Computed values

Ge7C [Amm2], -0.8% biaxial strain parallel to (001) by HSE12 -> strain energy per atom 1.299 meV atom⁻¹, average in-plane normal stress (+ tensile, − compressive) -1.355 GPa